{"compound": "C–Hg pair (neutral atoms, isolated)", "system": "for the lowest-energy unrestricted determinant found", "method": "scalar-relativistic r²SCAN", "⟨S**2⟩ at r = 1.1 Å": 2.01, "⟨S**2⟩ at r = 1.2 Å": 2.01, "⟨S**2⟩ at r = 1.3 Å": 2.01, "⟨S**2⟩ at r = 1.4 Å": 2.01, "⟨S**2⟩ at r = 1.5 Å": 2.01, "⟨S**2⟩ at r = 1.6 Å": 2.01}
{"compound": "Al", "space_group": "Fm-3m", "system": "free-standing 0.8 nm thick (100) film, 4 atomic layers", "method": "RPBE on rescaled r²SCAN geometries", "remark": "not checked against measurements", "energy per atom relative to the bulk crystal at 0 K [eV/atom]": 0.225, "energy relative to bulk, normalised to the nominal surface area (T = 0 K) [J/m^2]": 0.87}
{"compound": "ruthenium", "space_group": "P6_3/mmc, #194", "system": "substitutional Cl", "method": "RPBE", "remark": "not checked against measurements", "relative formation energy of Cl (most stable site = 0) [eV]": 0.00}
{"compound": "bare TiN(100)", "system": "reaction Ru(EtCp)2 → C14H17Ru* + H* (by C-H scission, on the surface's metal atoms; Ru(EtCp)2 = bis(ethylcyclopentadienyl)ruthenium) at a full inhibitor layer of trimethoxy(propyl)silane (bound by Si(nPr)(OMe)3 → SiC5H13O2* + CH3O*; 1.7 per nm²), 1.78 nm² cell", "method": "r²SCAN+rVV10", "remark": "not checked against measurements; other bonds change too", "reaction energy from the separated reactants to the adsorbed products [eV]": 1.37}
{"compound": "wurtzite-phase Al0.67Sc0.33N (0001) layer between two grounded Ti-terminated TiC (111) contacts", "system": "8 cation layers thick, ordered alloy with minority cations in zigzag chains, rock-salt TiC strained to match the film, abrupt interfaces, single domain", "method": "HSE06 band edges on the r²SCAN+rVV10 line-up", "remark": "this method missed its lab check; the electrode is strained by up to 7.1%; a band edge is near the Fermi level in r2SCAN+rVV10, so carriers may spill into the film", "electron Schottky barrier height with polarization pointing away from the interface [eV]": 0.99, "electron barrier height for polarization directed toward the interface [eV]": 0.54, "E_F − E_V at the interface that the polarisation points away from [eV]": 3.13, "hole injection barrier at the electrode to which the polarization points [eV]": 3.59}
{"compound": "6-cation-layer α-Al2O3(11-20) slab (corundum, R-3c) in vacuum", "system": "orientation given for a 4.8 × 4.8 × 13.0 Å bulk cell, each surface carrying 4 adsorbed H2O per 36 Å²", "method": "r²SCAN+rVV10", "remark": "not checked against measurements; some molecules are loosely bound and turn easily; sensitive to the arrangement of H", "average bond length of 2-fold cation-coordinated OH at the termination with the lower vacuum level [Å]": 1.90, "mean net charge per OH from Bader analysis (bound to 2 cations, lower-vacuum-level face) [e]": -0.84, "average bond length of 3-fold cation-coordinated OH at the termination with the lower vacuum level [Å]": 1.95, "mean net charge per OH from Bader analysis (bound to 3 cations, lower-vacuum-level face) [e]": -0.87, "mean Bader charge of H2O bound to no cations (at the face with the lower vacuum level) [e]": -0.01, "average cation–H2O bond length for H2O coordinated to 1 cation on the lower-vacuum-level face [Å]": 1.92}
{"compound": "zinc-blende gallium arsenide", "system": "O interstitial defect, most favourable atomic arrangement for each defect charge", "method": "r²SCAN", "minimum principal component of the elastic dipole tensor for q = 0 (positive = expansive) [eV]": 2.4, "median of the three elastic dipole tensor eigenvalues for the defect with charge 0 (positive when the crystal tends to expand) [eV]": 2.6, "maximum eigenvalue of the elastic dipole tensor P_ij for q = 0 (positive = expansive) [eV]": 12.9}
{"compound": "nitrogen vacancy near the Al2O3/GaN(0001) interface", "system": "6.2 Å into the GaN from interface 2, the N face, (000-1), of GaN against Al2O3, total charge +2, reaction: H in the N vacancy → the vacancy + H on a nearby anion", "method": "HISS + transition-state theory with a kT/h prefactor", "remark": "one path at one site in one model; not checked against measurements", "common logarithm of the forward rate coefficient in s⁻¹, with zero-point correction, at 125 °C": -19.8, "common logarithm of the forward rate coefficient in s⁻¹, with zero-point correction, at 400 °C": -6.2}
{"compound": "H adatom on Rh(111) precovered with 7.9 NH per nm²", "system": "slab cell with a surface area of 1.01 nm²", "method": "r²SCAN+rVV10//rev-vdW-DF2", "remark": "the same calculation in rev-vdW-DF2 missed its lab check on clean surfaces; the slab's lower magnetic state isn't used", "H2(g)-referenced formation energy [eV]": -0.22, "ΔΔE_ads vs. clean surface (positive = weaker binding) [eV]": 0.42}
{"compound": "ordered In0.125Al0.875N", "space_group": "Cm, #8", "system": "Si interstitial defect, alloy with an ordered atomic arrangement", "method": "DD-RSH-CAM", "remark": "a lower state may be missing; not converged with the cell's size; this method missed its lab check on levels", "zero-phonon line (ZPL) for hole capture at q = -1 [eV]": 4.00, "relaxation energy for hole capture in charge state -1 [eV]": 0.35, "average vibrational quantum for hole capture by a center of charge -1 [meV]": 144, "classical activation energy for non-radiative capture of a hole by the defect with charge -1 [eV]": 9.57, "emission maximum assuming radiative hole capture by a center of charge -1 [eV]": 3.65, "spectral width of the emission at T = 300 K (h⁺ capture, initial q = -1) [eV]": 0.53}
{"compound": "non-crystalline HfO2", "system": "one Kr atom, at the bottleneck of one cell, in a ring of 5 Hf and 5 O atoms, centered 0.69 Å from the nearest atom of the unperturbed glass, shortest contact Kr–Hf 2.53 Å", "method": "transition-state theory on r²SCAN+rVV10", "remark": "not checked against measurements; a learned potential made the glass; bonds of the glass change; a lower path may be missing; uncertain by an order of magnitude or more; a real film may be far more permeable", "log10(P in mol/m/s/Pa) for the given cell, dilute-gas regime, 25 °C": -125.9, "log10(P in mol/m/s/Pa) for the given cell, dilute-gas regime, 200 °C": -84.8, "log10(P in mol/m/s/Pa) for the given cell, dilute-gas regime, 400 °C": -64.0}
{"compound": "non-crystalline SiO2 with 4.1 surface OH per nm²", "system": "reaction O-SiH(NMe2)2* → O-SiH(NMeCH2)* + HNMe2 (hydrogen transfer between ligands; following O-H* + SiH(NMe2)3 → O-SiH(NMe2)2* + HNMe2; the grafted Si is bonded to one O of the surface), in-plane supercell area 1.45 nm²", "method": "RPBE//r²SCAN+rVV10", "remark": "not checked against measurements; one patch of a glass that a learned potential made; other bonds change too", "energy barrier of the reverse surface reaction, from adsorbed products [eV]": 0.88, "overall reaction barrier, maximum energy rise from any state to a subsequent state, including product desorption [eV]": 2.35}
{"compound": "SiMe3Cl adsorbed on fluorinated wurtzite ZnO(10-10), with 11.9 F per nm²", "system": "adsorbed without dissociation, 0.75/nm²", "method": "r²SCAN+rVV10", "remark": "the surface is metastable, as it has a lower form; at best metastable, as a reacted form is lower in r2SCAN+rVV10; a bond of the surface opens", "shortest Cl(adsorbate)-Zn(surface) bond length [Å]": 2.38, "largest Si-Cl bond length change upon adsorption [Å]": 0.085, "largest Si-C bond length change upon adsorption [Å]": -0.015}
{"compound": "substitutional Ti impurity at a lattice site 1.5 Å beneath the (100) surface of W", "method": "rev-vdW-DF2", "remark": "this method missed its lab check on pure metals", "Ti-for-W substitution energy vs. solid titanium and tungsten [eV]": -0.49, "segregation energy relative to the equivalent site 4.6 Å below the surface (negative if this site is favored) [eV]": -0.02}
{"compound": "forward reaction of the aqueous equilibrium Si(CH3)3(NHSi(NH2)3) + H2O ⇌ Si(CH3)3(NH2) + Si(OH)(NH2)3", "system": "purely implicit solvation in pure water, undissociated molecules at 1 M", "method": "DLPNO-CCSD(T)/CBS//B3LYP-D4 plus ωB97M-V/SMD solvation", "remark": "checked against only a few measurements", "G(products) − G(reactants) at 25 °C [kJ/mol]": -41.1}
{"compound": "amorphous ternary oxide containing gallium and zinc in a mole ratio of 5 to 1", "system": "Ga atom (bonded to 4 O; 3.03 Å from the defect) at interstitial H (charge -1; as H on metal; nearest metals Ga at 1.6 Å, Ga at 2.4 Å, Ga at 2.9 Å, Ga at 3.0 Å and Zn at 3.1 Å)", "method": "r²SCAN", "remark": "not checked against measurements; a learned potential made the glass; usually not the lowest form at this charge; without the cell's charged background, about 0.2 eV higher per unit of positive charge; with the core hole its sign may differ", "initial-state Ga 1s binding energy relative to the average for gallium in the defect-free film [eV]": 0.18, "initial-state gallium 1s core-electron binding energy minus that of the same atom without the defect [eV]": -0.12}